Task: estimate the r2SCAN result for orthorhombic Y6MgAg5 (Immm).
Answer: ρλ along the worst axis 19.2 ×10⁻¹⁶ Ω m²

Task: estimate the r2SCAN result for tetragonal NbFe2Pt (P4/mmm).
Answer: ρλ along the worst axis 13.5 ×10⁻¹⁶ Ω m² and current spin polarisation P -63 %

Task: estimate the r2SCAN result for orthorhombic Sc3Ir6Si5 (Pmmn).
Answer: ρλ along the worst axis 49.8 ×10⁻¹⁶ Ω m²

Q: What does r2SCAN give for Zr3Ru2 (P4/mmm)?
A: The ρλ along the worst axis is 32.9 ×10⁻¹⁶ Ω m².

Q: What does r2SCAN give for La8CoIr2 (C2/m)?
A: The ρλ along the worst axis is 40.7 ×10⁻¹⁶ Ω m².

Task: estimate the r2SCAN result for monoclinic MnNi6Zn3 (P21/m).
Answer: ρλ along the worst axis 15.9 ×10⁻¹⁶ Ω m² and current spin polarisation P 69 %

Q: What does r2SCAN give for Y2AgGa (Amm2)?
A: The ρλ along the worst axis is 36.1 ×10⁻¹⁶ Ω m² and the current spin polarisation P is 2 %.

Task: estimate the r2SCAN result for CaRhAs (I41md).
Answer: ρλ along the worst axis 33.0 ×10⁻¹⁶ Ω m²

Task: estimate the r2SCAN result for orthorhombic CoRh2Pt5 (Fmmm).
Answer: ρλ along the worst axis 8.15 ×10⁻¹⁶ Ω m² and current spin polarisation P 3 %

Task: estimate the r2SCAN result for orthorhombic CaAu4Al (Cmcm).
Answer: ρλ along the worst axis 24.9 ×10⁻¹⁶ Ω m²

Task: estimate the r2SCAN result for LaSc2Ru (P4/mmm).
Answer: ρλ along the worst axis 22.4 ×10⁻¹⁶ Ω m²

Task: estimate the r2SCAN result for monoclinic Sc2Al3Si2 (C2/m).
Answer: ρλ along the worst axis 19.2 ×10⁻¹⁶ Ω m²

Q: What does r2SCAN+rVV10 give for orthorhombic La4Bi3As (Cmmm)?
A: The ρλ along the worst axis is 264 ×10⁻¹⁶ Ω m².

Q: What does r2SCAN give for rhombohedral Zr2VMn3 (R-3m)?
A: The ρλ along the worst axis is 30.5 ×10⁻¹⁶ Ω m² and the current spin polarisation P is 51 %.

Q: What does r2SCAN give for orthorhombic Sc2FeCo2 (Immm)?
A: The ρλ along the worst axis is 32.6 ×10⁻¹⁶ Ω m².

Task: estimate the r2SCAN result for monoclinic ScMg5Pd6 (P2/m).
Answer: ρλ along the worst axis 13.7 ×10⁻¹⁶ Ω m²

Q: What does r2SCAN give for NiPt (I4/mmm)?
A: The ρλ along the worst axis is 9.56 ×10⁻¹⁶ Ω m² and the current spin polarisation P is -2 %.

Task: estimate the r2SCAN result for orthorhombic Pt6CuZn5 (Immm).
Answer: ρλ along the worst axis 14.5 ×10⁻¹⁶ Ω m²

Q: What does r2SCAN give for orthorhombic Mg3RhBi (Pmma)?
A: The ρλ along the worst axis is 24.9 ×10⁻¹⁶ Ω m².

Q: What does r2SCAN give for tetragonal BaZn2InSn (P4/nmm)?
A: The ρλ along the worst axis is 42.9 ×10⁻¹⁶ Ω m².

Q: What does r2SCAN give for LaMg6Ni6 (Immm)?
A: The ρλ along the worst axis is 26.5 ×10⁻¹⁶ Ω m².

Task: estimate the r2SCAN result for Au4Zn3 (R-3).
Answer: ρλ along the worst axis 11.2 ×10⁻¹⁶ Ω m²

Q: What does r2SCAN give for triclinic La6Pt5Cu (P-1)?
A: The ρλ along the worst axis is 24.2 ×10⁻¹⁶ Ω m².

Q: What does r2SCAN give for Ni3Zn2As (R-3m)?
A: The ρλ along the worst axis is 16.2 ×10⁻¹⁶ Ω m².